Computed values

r2SCAN+rVV10 predicts that tricarbonyl(1,3-cyclohexadiene)ruthenium adsorbed on Co(0001), with a full layer of H in fcc hollows (coverage 1.19 per nm², intact) has a shortest nonbonded H···Co distance between adsorbate H and surface Co of 2.95 Å.